DFT results

Crystal  Space group  Case  Theory  Remark  Result
gas-phase dissociation WF5(NHMe) → WF5 + NHMe  -  -  B2GP-PLYP-D3(BJ)//ωB97X-D3(BJ)  not checked against measurements  bond dissociation energy at 0 K 3.43 eV
ScPd  Pm-3m  -  PBEsol + Boltzmann transport  the same calculation in r2SCAN missed its lab check  electron mean free path at 295 K, as ρλ over the phonon-limited resistivity 6.55 nm; current-weighted electron mean free path at 295 K 7.08 nm
gaseous GeH2(NMe2)2  -  name: bis(dimethylamino)germane  ωB97M-V//ωB97X-D3(BJ)  -  N 2p share of the orbital emptied by vertical ionization 72 %; H 1s share of the orbital emptied by vertical ionization 22 %; root-mean-square radius of the orbital emptied by vertical ionization 1.8 Å
Ni_1 on clean GaN(10-10)  -  -  rev-vdW-DF2  the same calculation in r2SCAN+rVV10 missed its lab check on metal adatoms; the program warned about an electronic state; functionals disagree on its spin  adsorption energy from the free atom (negative if bound) -3.026 eV
wurtzite-phase Al0.75Sc0.25N (0001) layer between two grounded Hf (0001) contacts  -  8 cation planes thick, ordered alloy with zigzag chains of the rarer cation, hcp Hf strained to fit the film, single domain, planes counted from the interface that the polarization points away from  r²SCAN+rVV10  not checked against measurements; an interface reacted  out-of-plane polar cation-anion offset in cation plane 7 0.57 Å; out-of-plane polar cation-anion offset in cation plane 8 0.57 Å
decomposition of adsorbed CH2CH(C)O to adsorbed CH2CHO and adsorbed atomic carbon on the Mo(321) surface  -  -  RPBE//rev-vdW-DF2  not checked against measurements  reaction energy (each species adsorbed separately) -0.11 eV
the aqueous reaction HBr + Sn(OH)2(CH3)(OSn(OH)2(CH3)) → SnBr(OH)2(CH3) + Sn(OH)3(CH3)  -  undissociated molecules at 1 mol/L in pure water, no explicit solvent  r²SCAN-D4/SMD//B3LYP-D4  checked against only a few measurements  Gibbs energy of reaction at 25 °C -83.2 kJ/mol
the reaction Al(CH3)Br* → Al(CH3)* + Br* on Al-terminated Al3Ti(110)  -  -  harmonic transition-state theory on rev-vdW-DF2  this method missed its lab check on barriers  log10 of the forward rate constant in s⁻¹ (200 °C) 11.0; log10 of the forward rate constant in s⁻¹ (300 °C) 11.3; log10 of the forward rate constant in s⁻¹ (400 °C) 11.5; log10 of the backward rate constant in s⁻¹ (300 °C, per site at unit coverages) 12.3
Si30B8O72 glass (a borosilicate with cation ratio B:Si = 4:15)  -  reaction Si-O + HF → Si-F + H-O of one molecule with one Si-O bond, at one 1.61 Å bond picked as typical, with the attacked Si bonded to 4 O, and the leaving O to 2 Si at an angle of 148° to the bond  r²SCAN on r²SCAN+rVV10 geometries  not checked against measurements; the glass is a bond-switching model  energy of the molecule beside the bond before it reacts (relative to the free gas and the empty glass) -0.33 eV
amorphous In-Ga oxide (In:Ga = 1:5)  -  In atom (bonded to 5 O; to 6 O without the defect; 2.23 Å from the defect) at an O vacancy holding one H (charge +1; as H on metal; the missing O was bonded to 1 In and 2 Ga; nearest metals Ga at 1.8 Å, In at 2.2 Å, Ga at 2.3 Å, Ga at 3.4 Å and Ga at 3.7 Å)  LAK on r²SCAN geometries  such values missed their lab check, which had only other elements; a learned potential made the glass  quadrupole coupling C_Q of ¹¹⁵In 346 MHz
the gas-phase dissociation CoFCl2 → CoFCl + Cl  -  -  r²SCAN-D4//ωB97X-D3(BJ)  not checked against measurements  bond dissociation energy at 0 K 2.76 eV
amorphous ternary oxide containing indium and zinc in a mole ratio of 1 to 2  -  In atom (neighbours O at 2.10, 2.11, 2.11, 2.12 and 2.20 Å; nearest metal Zn at 3.00 Å; 5.31 Å from the defect) at an O vacancy holding one H (charge 0; as H on metal; the missing O was bonded to 3 Zn; nearest metals Zn at 1.6 Å, Zn at 1.7 Å, Zn at 2.8 Å, Zn at 3.1 Å and In at 3.2 Å)  LAK on r²SCAN geometries  not checked against measurements; a learned potential made the glass; the isotropic part lacks core polarization; this form is never the stable one in HSE06  isotropic ¹¹⁵In hyperfine coupling 32.7 MHz; principal ¹¹⁵In hyperfine value (smallest in size) 31.7 MHz; principal ¹¹⁵In hyperfine value (middle in size) 32.4 MHz; principal ¹¹⁵In hyperfine value (largest in size) 34.0 MHz
clean C54-TiSi2(001) surface  -  reaction HfCl4 → HfCl3* + Cl* at a full inhibitor layer of acetylacetone (enol) (bound by Hacac → C5H7O2* + H*; 2.6 per nm²), less one molecule per cell,, 1.57 nm² cell, gas at 10 Pa  transition-state theory on optB88-vdW//r²SCAN+rVV10  not checked against measurements; from a constrained structure, not a true saddle; the product can fall back, so it assumes a further step that takes 1 s; the slab has a lower form; with estimated vibrations  log10 of the net rate per site in s⁻¹, ignoring competing reactions (150 °C) -2.9; log10 of the net rate per site in s⁻¹, ignoring competing reactions (250 °C) -2.3; log10 of the net rate per site in s⁻¹, ignoring competing reactions (350 °C) -2.0
amorphous mixed oxide of indium, gallium and zinc in the atomic proportions 2:1:2  -  H atom (of a hydroxyl; nearest O at 0.984 and 2.00 Å; its O has Zn at 2.04 Å (which has 4 O), In at 2.23 Å (5 O), In at 2.41 Å (4 O)) at interstitial H (charge -1; as a hydroxyl; nearest metals Zn at 2.6 Å, In at 2.7 Å, In at 2.7 Å, Zn at 2.9 Å and In at 2.9 Å)  HSE06 on r²SCAN geometries  such values missed their lab check, which had only other elements; a learned potential made the glass; it may ionize in a larger cell; metals trap two of the electrons, and in HSE06 such forms are almost never as stable as charge +1  quadrupole coupling C_Q of ²H 0.247 MHz; field-gradient asymmetry η 0.04
bare NiSi(010), in the setting Pnma, whose b is the shortest axis  -  surface Ni atom (bonded to 4 Si, and to O of the adsorbate; 0.1 Å above the adsorbate-free surface's top heavy atom) beside intact adsorbed acetic acid, coverage 0.89 per nm²  r²SCAN+rVV10  the thin slab distorts; the surface is metastable, as it has a lower form; at best metastable, as a reacted form is lower  shortest bond length Ni-Si 2.21 Å; longest bond length Ni-Si 2.33 Å; bond length Ni-O (to the adsorbate) 2.07 Å
a Si dangling bond (backed by three Si) near the interface of SiO2 on Si0.75Ge0.25(001) strained to Si  -  0.8 Å into the Si0.75Ge0.25 from interface 2  HSE06  one site in one model  net spin moment (charge state -1) 0.00 μB; length of the Si atom's shortest bond, to Si (charge state -1) 2.379 Å; intrinsic atomic orbital (IAO) charge of the Si atom (charge state -1) -0.29 e